DFT results

With r2SCAN ΔSCF on r2SCAN+rVV10 geometries, we obtain for a C atom (in C13H17Hf; bonded to 3 H and C; one of 2 alike) of the adsorbed product of the step O-H* + Hf(MeCp)2Me(OMe) → O-Hf(MeCp)2Me* + MeOH on hydroxylated (-111) surface of monoclinic HfO2 with 2.3 terminal and 2.3 bridging OH groups per nm² (coverage 0.76 per nm²) (remark: not checked against measurements; the product may have lower forms) an initial-state part of the C 1s shift (relative to C bonded to 3 H and C in gaseous Hf(MeCp)2Me(OMe)) of 0.50 eV.